DFT results

When Ca on Al's site next to Y on Al's site in alpha-Al2O3 (R-3c) (charge 0, spin 1/2, about C1 symmetry) is calculated with PBEsol on HSE06 geometries, the net spin on all the Al atoms is -0.01 electrons, the net spin on all the Ca atoms is 0.00 electrons, the net spin on all the O atoms is 0.99 electrons and the net spin on all the Y atoms is 0.01 electrons.
We ran r²SCAN+rVV10//rev-vdW-DF2 on the reaction Sc(N(CH3)2)3* → Sc(CH3NCH2)(N(CH3)2)2* + H* on Al/Sc-terminated Al3Sc(111) precovered with 10.3 H per nm² (2.03 nm² cell) (remark: the same calculation in rev-vdW-DF2 missed its lab check on clean surfaces' barriers) and found that its energy of the transition state relative to the gas-phase reactant is -1.04 eV and its energy of the transition state less that on the clean surface, both relative to the gas is 1.11 eV.